bare monoclinic HfO2(-111), C atom (bonded to 3 H and N; C-N 1.44 Å; one of 7 alike) of intact adsorbed Sn(NMe2)4, coverage 0.76 per nm² by PBEsol ΔSCF on r²SCAN+rVV10 geometries (remark: its lab check passed, but had no case like this) => BE(C 1s) relative to E_vac of the surface prior to adsorption (single-line experimental calibration) 290.15 eV